DFT results

[RPBE] C substituting for Si at the coincidence interface of C54 TiSi2(001) with bcc Ta(110), one solute atom every 1.18 nm², tantalum strained 1.6% and 0.2% to fit a 6:15 ratio of surface cells at 10.7° rotation, in the setting with a shortest and c longest (remark: the same calculation in r2SCAN missed its lab check; an idealized interface, with no sites tried inside the Ta; a lower, rearranged form isn't counted; the conductor would break within itself first): Rice-Wang change in work of separation per solute atom, solute on the Ta fracture surface (negative if embrittling) = -1.29 eV
[PBEsol on rescaled r2SCAN geometries] AlRu (space group Pm-3m), Si_Al-O_i pair, CsCl structure type, 108-site supercell model, r = 3.36 Å, zero common host neighbors, O next to 2 Al (remark: not checked against measurements): E_bind (> 0 attractive, < 0 repulsive) = -0.069 eV
[HSE06] GaSb, Pt substitutional on Ga (Pt(Ga)) (remark: an unsure finite-size correction; spin-orbit coupling matters here, and is left out; less sure for a partly filled d or f shell; a charge may not be stable): (-/2-) double acceptor level above the valence band = 0.72 eV, (-/2-) double acceptor level below the conduction band = 0.16 eV
[r2SCAN+rVV10] hydroxylated α-Al2O3 (0001) facet with bridge-bonded OH at a surface concentration of 15.3/nm², C atom (in a molecule with no bond to the surface; bonded to H, 2 C and Hf; one of 8 alike) of intact adsorbed Hf(MeCp)2Me(OMe), coverage = 0.73/nm2: r(C-H) = 1.08 Å, shortest C-C bond distance = 1.41 Å, longest C–C bond = 1.42 Å, r(C-Hf) = 2.53 Å, height above the topmost non-hydrogen atom of the adsorbate-free surface = 5.2 Å
[HISS] 4H-SiC (space group P63mc), C on Si's site next to a vacancy of Si, on the hexagonal site of Si and the quasi-cubic site of Si, net spin 2 μB at charge 0 and 3 μB at charge -1, in a metastable form at charge 0 (remark: may be a broken-symmetry spin state; the spin is unsure; such barriers missed their lab check, and real ones can be far lower): classical hole capture barrier at charge -1 from the configuration coordinate diagram = 2.06 eV, Marcus barrier height for hole trapping at the defect with charge -1 = 2.24 eV
[r2SCAN+rVV10 + SOC] adjacent phosphorus substituents on two selenium sites of the same plane in free-standing monolayer 2H-WSe2 (remark: such values missed their lab check): (-/2-) double acceptor level above the valence band = 1.19 eV, (-/2-) double acceptor level below the conduction band = 0.22 eV, ε(-1/-2) − E_vac = -3.90 eV
[LDA] (Ca, Hf) co-substituted perovskite BaTiO3 (1 Ca on Ba sites and 1 Hf on Ti sites per 8 formula units), single SQS cell clamped at its stress-free shape and volume, R3m space group, pseudocubic setting with a ≤ b ≤ c, one domain, T = 0 K (remark: the same calculation in r2SCAN+rVV10 missed its lab check; the cell is polar, so this may be a frozen ferroelectric's response): minimum principal static relative permittivity = 38.3, middle eigenvalue of the static dielectric tensor = 95.2, largest eigenvalue of the static dielectric tensor = 95.2
[rev-vdW-DF2] clean Ru(0001), band of the N-C stretch of CH2 bonded to N and Ru (mixed with the N-C stretch of CH3 bonded to N; one mode per cell) at the reacting site after the step NMe2* → MeN=CH2* + H* (earlier: NMe2 is adsorbed alone), computational cell 1.0 nm² in area (remark: such values missed their lab check in r2SCAN+rVV10; the product may have lower forms): wave number (harmonic) = 907 1/cm
[HSE06 on r2SCAN geometries] initially clean amorphous HfO2 in which O is replaced by 2 Cl, 5.0 per square nanometre, recoil ejection of HfCl4 from the surface, HfCl4 with its bridging ligands kicked collectively along the outward normal, 1 Hf–O + 1 Hf–Cl + 1 Cl–Hf bonds to the surface, Hf depth 1.94 Å below the top atom, cell area 1.19 nm², 0 K (remark: not checked against measurements; a learned potential made the glass): unrelaxed removal energy of neutral HfCl4 (all atoms fixed) = 3.54 eV
[HSE06] S-decorated V_O near the interface between the (100) face of orthorhombic Hf0.5Zr0.5O2 and amorphous SiO2, d = 0.7 Å from interface 1, in the o-Hf0.5Zr0.5O2 region (remark: one site in one model): total spin moment in charge state +1 = 1 μB, shortest bond distance from the S atom, to a neighbouring Zr, charge state +1 = 2.447 Å, q_IAO(S), charge state +1 = -0.18 e, maximum Hirshfeld spin moment on a single atom (S), charge state +1 = 0.47 μB
[r2SCAN-D4//ωB97X-D3(BJ)] gaseous WCl5(NEt2), name: pentachloro(diethylamido)tungsten (remark: not checked against measurements; the ion is at best metastable): adiabatic ionization energy (AIE) = 8.37 eV
[HSE06 on r2SCAN geometries] amorphous In-Ga-Zn-O (In:Ga:Zn = 5:1:6), O atom (bonded to 1 In, 1 Ga and 2 Zn; 2.57 Å from the defect) at an O vacancy with one H 2.7 Å away (charge -1; as H on metal; the missing O was bonded to 2 In and 2 Zn; the metals nearest to the vacant site are In at 1.7 Å, Zn at 1.9 Å, In at 2.0 Å, Zn at 2.7 Å and Ga at 3.6 Å) (remark: such values missed their lab check; a learned potential made the glass; it may ionize in a larger cell; metals trap two of the electrons, and in HSE06 such forms are almost never as stable as charge +1): electric quadrupole coupling constant C_Q of the O-17 nucleus = -3.99 MHz
[PBEsol on HSE06 geometries] β-Ga2O3 (space group C2/m), Ta substitutional on Ga (Ta(Ga)), charge +1, spin 1/2, on the Ga site with 6 O at a mean 2.00 Å, about Cs symmetry, nucleus: Ga with 4 O at 1.83 to 1.85 Å, 3.34 Å from the atom with the most spin, mean of 2 alike (remark: sensitive to the k-mesh): ⁶⁹Ga quadrupole coupling constant = 17.5 MHz, local spin population from Voronoi analysis = 0.003 electrons
[r²SCAN] ZnO:P (P6₃mc) with [P] = 5.9×10²⁰ cm⁻³ (1.39% of Zn sites), periodic dopant array, charge state q = 0, cell fixed to the undoped r2SCAN lattice, local symmetry 3m (remark: not checked against measurements): SOC-induced change in EF − E_CBM (undoped host, rigid-band approximation, same electron concentration) = 0.000 eV
[optB86b-vdW] bilayer of α-In2Se3-type Ga2S3 (fourfold side down) sliding from AbBcA BcCaB to AbBcA CaAbC stacking, site order: bottom to top, uppercase = anion (remark: not checked against measurements): peak interlayer shear stress (out of AbBcA BcCaB stacking) = 361 MPa
[RPBE//rev-vdW-DF2] chd adsorbed on Mo(110) precovered with 2.9 (CH3)3CN per nm², 1.75 nm² cell, chd: 1,3-cyclohexadiene (remark: the same calculation in rev-vdW-DF2 missed its lab check on clean surfaces): chemisorption or physisorption energy (negative if bound) = 1.33 eV